Calculated properties

Q: What does DFT (r2SCAN) give for wurtzite Zn0.67Mg0.33O with Si on 4.17% of the cation sites and compensating vacancies on 4.17% of the cation sites (stress-free, one quasi-random Zn28Mg16Si2O48 cell) (remark: the same calculation in r2SCAN+rVV10 missed its lab check)?
A: The high-frequency dielectric constant perpendicular to the c axis is 3.48 and the high-frequency dielectric constant parallel to the c axis is 3.54.

Task: estimate the DFT (r2SCAN) result for BeSe (F-43m) (in shear on (111) along [1-10], other stresses relaxed).
Answer: Be-Se bond length (most elongated bond of this type) under a shear strain of 36.8% 2.416 Å, Be-Se bond length (most elongated bond of this type) under a shear strain of 38.5% 2.450 Å and Be-Se bond length (most elongated bond of this type) under a shear strain of 39.4% 2.486 Å

Q: What does hybrid DFT (HSE06) give for C on Ga's site with added H near the interface of Al2O3 on cation-terminated In0.5Ga0.5As(001) (2.9 Å into the In0.5Ga0.5As from interface 1, the upper cation-terminated (001) face of In0.5Ga0.5As against Al2O3) (remark: one site in one model; the defect moves or rebonds away from this site; not checked against measurements)?
A: The energy gain on capture of a free H atom (positive if bound) without change of the charge state +2 is 3.57 eV.

Task: estimate the PW6B95-D3(BJ)//ωB97X-D3(BJ) result for the RuCl2(CO)2···SiH2Cl2 precursor complex on the gas-phase oxidative-addition pathway to RuH(SiHCl2)Cl2(CO)2 (singlet) (remark: not checked against measurements).
Answer: H − H(separated reactants) at 298 K -62.0 kJ mol⁻¹

Task: estimate the PBEsol ΔSCF on r²SCAN+rVV10 geometries result for a surface N atom (bonded to H and Si, and to N of the adsorbate; level with the adsorbate-free surface's top heavy atom) beside reacted atomic N (turned into NH (with H from the slab, on N)) on β-Si3N4(0001) surface with 6.0 NH2 and 6.0 NH groups per nm² (coverage 0.67 per nm²) (remark: its lab check passed, but had no case like this; other products may be lower).
Answer: N 1s binding energy (referenced to the vacuum level of the adsorbate-free surface, calibrated to one measured line) 403.38 eV and N 1s relative binding energy (substrate line set to zero) 2.82 eV

Task: estimate the rev-vdW-DF2//r²SCAN+rVV10 result for ZrCl4 adsorbed on fluorinated hexagonal La2O3(0001), with 15.0 F per nm² (coverage 0.83 per nm², intact) (remark: not checked against measurements; one of several forms of this termination; the surface is metastable, as it has a lower form; a bond of the surface opens).
Answer: adsorption energy, negative when adsorption is favourable -1.38 eV

Q: What does rev-vdW-DF2 give for the band of the bend of OH bonded to Ga and In (the lower in wavenumber of 2 such; one mode per cell) at the reacting site after the step O-ZrCl3* + H2O → O-ZrCl2(OH)* + HCl (earlier: ZrCl4 binds at O-H and loses Cl as HCl) on InGaZnO4 (amorphous, surface OH: 6.9 nm⁻²) (1.2 nm² cell) (remark: such values missed their lab check in r2SCAN+rVV10; one small patch, and a learned potential made the glass; other bonds also changed, which the equation doesn't show; the product may have lower forms)?
A: The harmonic frequency is 835 cm-1.

Task: estimate the r²SCAN+rVV10 result for an As atom (bonded to 3 H, and to Ti of the surface) of intact adsorbed AsH3 on pristine (101) facet of anatase TiO2 (coverage 0.86 per nm²).
Answer: shortest As–H bond 1.50 Å, largest bonded As–H distance 1.51 Å, distance from adsorbate As to the bonded surface Ti atom 2.90 Å and height above the topmost non-hydrogen atom of the adsorbate-free surface 1.9 Å

Task: estimate the RPBE//r²SCAN+rVV10 result for the reaction Pt(MeCp)Me3 → Pt(MeCp)Me2* + Me* (dissociative adsorption) on Ir(111)-p(2×2)-O with 0.25 ML O in fcc hollow sites (1.02 nm² cell) (remark: not checked against measurements).
Answer: E_ads before reaction (negative = bound) 0.42 eV and overall reaction energy, from the separated reactants to the product 0.42 eV

Q: What does r²SCAN+rVV10//rev-vdW-DF2 give for O3 adsorbed on Ru(10-15) precovered with trimethylenemethane at 2.2 per nm² (1.35 nm² cell, tmm: trimethylenemethane) (remark: the same calculation in rev-vdW-DF2 missed its lab check on clean surfaces; an adsorbed state may be short-lived; it may split as it lands; the layer has a lower arrangement that the search missed; the search may have missed a lower arrangement of the layer)?
A: The surface binding energy of the adsorbate, E_b (negative if bound) is -4.59 eV.

Task: estimate the PBEsol on rescaled r²SCAN geometries result for an extra Ar atom in amorphous Ti37Al27C36 (mean over cells, without zero-point energy) (remark: not checked against measurements; a site's energy may be too low, if the glass itself settled; a saddle's energy may be too low, if the glass itself settled; a most stable site has a host atom moved to another place, and a lower one may have been missed; an unconverged hop may be higher; leaves out a cell with no converged saddle; for H in metallic glasses such barriers are mostly above the measured ones; a learned potential made the glass).
Answer: diffusion energy barrier 2.91 eV

Q: What does transition-state theory with Eckart tunneling on ωB97M-V//ωB97X-D3(BJ) give for the gas-phase ligand exchange Ti(N(CH3)2)4 + Al(CH3)2Cl → Ti(N(CH3)2)3Cl + Al(N(CH3)2)(CH3)2 (remark: not checked against measurements; a lower saddle may exist; overstated, as the saddle lies below the reactants)?
A: The common logarithm of the high-pressure limiting rate coefficient in cm³ molecule⁻¹ s⁻¹ at 100 °C is -9.6, the common logarithm of the high-pressure limiting rate coefficient in cm³ molecule⁻¹ s⁻¹ at 200 °C is -9.7, the common logarithm of the high-pressure limiting rate coefficient in cm³ molecule⁻¹ s⁻¹ at 300 °C is -10.4 and the common logarithm of the high-pressure limiting rate coefficient in cm³ molecule⁻¹ s⁻¹ at 400 °C is -11.2.